NiPdCo(100) slab [C2/m, monoclinic], slab thickness = 10.6 Å
functional: HISS
remark: doubtful: it includes the strain energy of another functional's geometry
surface energy: 1.3 J/m2

Fe$_3$Ti$_2$Sb$_2$ [R3m, rhombohedral]
functional: HSE06
calculated widest gap near the Fermi level: 1.736 eV
calculated gap between filled and empty levels: 1.736 eV

Y4AgZn [P4/mmm]
functional: HSE06
density of states within about 0.4 eV of the Fermi level: 0.862 states/eV per atom

Ag$_3$Na$_2$KP$_2$ [R$\bar{3}$m, rhombohedral], neutral vacant K site (Va$_{K}$), 32-atom supercell
functional: HSE06
calculated widest gap near the Fermi level: 1.182 eV
calculated gap between filled and empty levels: 0.000 eV